Calculated properties

crystal  symmetry  method  bulk elastic modulus [GPa]
Ba<sub>2</sub>ScTiO<sub>6</sub>  Fm-3m, No. 225  HSE06  152
Mo6CuPt  Pm-3  MACE-MPA-0 (machine-learned potential)  296
Mo<sub>8</sub>Cr  I4/mmm, No. 139  SevenNet-l3i5 (machine-learned potential)  263
MgBeZn<sub>2</sub>Te<sub>4</sub>  P3m1, No. 156  MACE-MPA-0 (machine-learned potential)  46
Fe5Pt2PdNi2  Pmmm  PET-OMat-S (machine-learned potential)  156
Bi5Sb7  Cm  PBEsol  41
TiGeO<sub>4</sub>  I4<sub>1</sub>/a, No. 88  r²SCAN  211
In<sub>6</sub>NSb<sub>3</sub>As<sub>2</sub>  Cm, No. 8  PET-MAD-S 1.6 (machine-learned potential)  53
Ta<sub>3</sub>Ir<sub>3</sub>RuAl  I4/mmm, No. 139  PET-OMat-S (machine-learned potential)  246
RhPd<sub>2</sub>Cu<sub>5</sub>  I4/mmm, No. 139  PET-MAD-S 1.6 (machine-learned potential)  159
Sc<sub>4</sub>IrCoNi<sub>2</sub>  R-3m, No. 166  MACE-MPA-0 (machine-learned potential)  127
CrIr5  Cmmm  MACE-MPA-0 (machine-learned potential)  378
PdAuNiSn2  P3m1  PBEsol  129
Co<sub>7</sub>Cu<sub>3</sub>  P-6m2, No. 187  MACE-MPA-0 (machine-learned potential)  172
Li<sub>4</sub>ScIn<sub>3</sub>Te<sub>8</sub>  C2/m, No. 12  PET-OMAD-S (machine-learned potential)  39
Co<sub>5</sub>Ni<sub>2</sub>  C2/m, No. 12  PBEsol  240